At the r²SCAN+rVV10 level, magnesium fluoroborate (space group C2/c) shows a B NQCC (absolute value) of 0.813 MHz and a highest pure quadrupole resonance frequency of boron of 0.407 MHz.
According to r²SCAN, Sc2ZrNi3Al3 (space group Amm2) has a Zr NQCC (absolute value) of 16.4 MHz and a highest pure quadrupole resonance frequency of zirconium of 4.54 MHz.
At the r²SCAN level, K2NaHgF6 (space group P21/c) shows a Na NQCC (absolute value) of 4.02 MHz and a highest pure quadrupole resonance frequency of sodium of 2.07 MHz.
At the r²SCAN+rVV10 level, C12H14Br2N2Zn (space group C2/c) shows a Zn NQCC (absolute value) of 7.63 MHz, a highest pure quadrupole resonance frequency of zinc of 2.17 MHz, a zz component of the Br electric-field-gradient tensor in its principal axis system of 22.2 ×10²¹ V/m², an asymmetry parameter η of the Br EFG tensor of 0.33, a Br NQCC (absolute value) of 166 MHz and a highest pure quadrupole resonance frequency of bromine of 84.2 MHz.
At the r²SCAN+U level, Cs2ZnV3F12 (space group R-3m) shows a Zn NQCC (absolute value) of 3.12 MHz, a highest pure quadrupole resonance frequency of zinc of 0.937 MHz, a zz component of the V electric-field-gradient tensor in its principal axis system of -4.79 ×10²¹ V/m², an asymmetry parameter η of the V EFG tensor of 0.10, a V NQCC (absolute value) of 6.02 MHz and a highest pure quadrupole resonance frequency of vanadium of 1.29 MHz.
According to r²SCAN+rVV10, SrCaPtAl (space group R3m) has a Ca NQCC (absolute value) of 0.433 MHz, a highest pure quadrupole resonance frequency of calcium of 0.093 MHz, a zz component of the Al electric-field-gradient tensor in its principal axis system of 3.87 ×10²¹ V/m², an asymmetry parameter η of the Al EFG tensor of 0.00, an Al NQCC (absolute value) of 13.7 MHz and a highest pure quadrupole resonance frequency of aluminum of 4.12 MHz.
At the r²SCAN level, Ca2Rh2ZnAl (space group Ibam) shows an Al NQCC (absolute value) of 3.30 MHz and a highest pure quadrupole resonance frequency of aluminum of 0.905 MHz.
According to r²SCAN, Mg2TiIr2 (space group Cmmm) has a Ti NQCC (absolute value) of 2.81 MHz and a highest pure quadrupole resonance frequency of titanium of 0.586 MHz.
According to r²SCAN+rVV10, BaAuSb (space group P-6m2) has a Sb NQCC (absolute value) of 326 MHz and a highest pure quadrupole resonance frequency of antimony of 97.8 MHz.
At the r²SCAN level, MgHf2Co2Ir2Al (space group P-4m2) shows a Co NQCC (absolute value) of 3.91 MHz, a highest pure quadrupole resonance frequency of cobalt of 0.827 MHz, a zz component of the Al electric-field-gradient tensor in its principal axis system of 0.06 ×10²¹ V/m², an asymmetry parameter η of the Al EFG tensor of 0.65, an Al NQCC (absolute value) of 0.208 MHz and a highest pure quadrupole resonance frequency of aluminum of 0.058 MHz.
At the r²SCAN+U level, Ba4CaMo3O12 (space group Immm) shows a Ca NQCC (absolute value) of 2.44 MHz and a highest pure quadrupole resonance frequency of calcium of 0.509 MHz.
At the r²SCAN+rVV10 level, TlCaBiCl6 (space group P-31c) shows a Cl NQCC (absolute value) of 16.3 MHz and a highest pure quadrupole resonance frequency of chlorine of 8.56 MHz.
According to r²SCAN, SrCu5In (space group I-4m2) has an In NQCC (absolute value) of 31.8 MHz and a highest pure quadrupole resonance frequency of indium of 5.30 MHz.
At the r²SCAN level, KNa2NpO5 (space group Immm) shows a Na NQCC (absolute value) of 3.40 MHz, a highest pure quadrupole resonance frequency of sodium of 1.85 MHz, a zz component of the Np electric-field-gradient tensor in its principal axis system of -55.3 ×10²¹ V/m² and an asymmetry parameter η of the Np EFG tensor of 0.00.
According to r²SCAN, Sc2MnIr3 (space group P63/mmc) has a Mn NQCC (absolute value) of 40.9 MHz and a highest pure quadrupole resonance frequency of manganese of 12.3 MHz.
According to r²SCAN+rVV10, Cs2Rb3SrBr6 (space group C2/m) has a Sr NQCC (absolute value) of 6.88 MHz and a highest pure quadrupole resonance frequency of strontium of 1.15 MHz.
At the r²SCAN+rVV10 level, Cs2BiBr5 (space group Pnma) shows a Bi NQCC (absolute value) of 188 MHz and a highest pure quadrupole resonance frequency of bismuth of 31.1 MHz.
At the r²SCAN level, Mg14AlBi (space group Amm2) shows a Bi NQCC (absolute value) of 117 MHz and a highest pure quadrupole resonance frequency of bismuth of 19.1 MHz.
According to r²SCAN, Tb3CoGaS7 (space group P63) has a Ga NQCC (absolute value) of 1.31 MHz and a highest pure quadrupole resonance frequency of gallium of 0.660 MHz.
According to r²SCAN, Ba2SrGa2O6 (space group I4/mmm) has a Sr NQCC (absolute value) of 51.8 MHz, a highest pure quadrupole resonance frequency of strontium of 8.63 MHz, a zz component of the Ga electric-field-gradient tensor in its principal axis system of 0.59 ×10²¹ V/m², an asymmetry parameter η of the Ga EFG tensor of 0.00, a Ga NQCC (absolute value) of 2.45 MHz and a highest pure quadrupole resonance frequency of gallium of 1.22 MHz.
According to r²SCAN, CsRb2IrF6 (space group Pmmn) has a Rb NQCC (absolute value) of 13.8 MHz and a highest pure quadrupole resonance frequency of rubidium of 7.05 MHz.
According to r²SCAN, CaLaPdSi3 (space group Fmmm) has a La NQCC (absolute value) of 14.2 MHz, a highest pure quadrupole resonance frequency of lanthanum of 2.86 MHz, a zz component of the Pd electric-field-gradient tensor in its principal axis system of 15.8 ×10²¹ V/m², an asymmetry parameter η of the Pd EFG tensor of 0.09, a Pd NQCC (absolute value) of 253 MHz and a highest pure quadrupole resonance frequency of palladium of 75.8 MHz.
At the r²SCAN level, Ba2Zn3As2O2 (space group I4/mmm) shows an As NQCC (absolute value) of 13.5 MHz, a highest pure quadrupole resonance frequency of arsenic of 6.77 MHz, a zz component of the O electric-field-gradient tensor in its principal axis system of 7.70 ×10²¹ V/m², an asymmetry parameter η of the O EFG tensor of 0.51, an O NQCC (absolute value) of 4.77 MHz and a highest pure quadrupole resonance frequency of oxygen of 1.37 MHz.
At the r²SCAN level, AgMnOS (space group P4/nmm) shows a S NQCC (absolute value) of 10.9 MHz and a highest pure quadrupole resonance frequency of sulfur of 5.45 MHz.
According to r²SCAN+U+rVV10, CsIn2CrCl6 (space group Pmn21) has an In NQCC (absolute value) of 64.9 MHz, a highest pure quadrupole resonance frequency of indium of 10.6 MHz, a zz component of the Cr electric-field-gradient tensor in its principal axis system of 1.89 ×10²¹ V/m², an asymmetry parameter η of the Cr EFG tensor of 0.07, a Cr NQCC (absolute value) of 6.84 MHz and a highest pure quadrupole resonance frequency of chromium of 3.42 MHz.
At the r²SCAN level, PtAl4Ge (space group P4/mmm) shows a Ge NQCC (absolute value) of 21.0 MHz and a highest pure quadrupole resonance frequency of germanium of 3.50 MHz.
According to r²SCAN+U, Li2CuBr4 (space group C2/m) has a Cu NQCC (absolute value) of 64.6 MHz and a highest pure quadrupole resonance frequency of copper of 32.3 MHz.
According to r²SCAN, ScMnCoSi2 (space group I-4m2) has a Mn NQCC (absolute value) of 12.3 MHz, a highest pure quadrupole resonance frequency of manganese of 3.68 MHz, a zz component of the Co electric-field-gradient tensor in its principal axis system of 4.11 ×10²¹ V/m², an asymmetry parameter η of the Co EFG tensor of 0.00, a Co NQCC (absolute value) of 41.7 MHz and a highest pure quadrupole resonance frequency of cobalt of 8.95 MHz.
According to r²SCAN+rVV10, SrBrCl (space group P21/m) has a Br NQCC (absolute value) of 13.9 MHz, a highest pure quadrupole resonance frequency of bromine of 7.05 MHz, a zz component of the Cl electric-field-gradient tensor in its principal axis system of -1.64 ×10²¹ V/m², an asymmetry parameter η of the Cl EFG tensor of 0.38, a Cl NQCC (absolute value) of 3.25 MHz and a highest pure quadrupole resonance frequency of chlorine of 1.66 MHz.
According to r²SCAN, Y4GaSbN (space group Cmcm) has a Sb NQCC (absolute value) of 96.5 MHz, a highest pure quadrupole resonance frequency of antimony of 28.5 MHz, a zz component of the N electric-field-gradient tensor in its principal axis system of 3.75 ×10²¹ V/m², an asymmetry parameter η of the N EFG tensor of 0.00, a N NQCC (absolute value) of 1.86 MHz and a highest pure quadrupole resonance frequency of nitrogen of 1.39 MHz.
At the r²SCAN+rVV10 level, Al3H7S (space group P3m1) shows a S NQCC (absolute value) of 3.71 MHz and a highest pure quadrupole resonance frequency of sulfur of 1.86 MHz.
At the r²SCAN level, Cr2VS4 (space group Pbam) shows a V NQCC (absolute value) of 2.71 MHz and a highest pure quadrupole resonance frequency of vanadium of 0.559 MHz.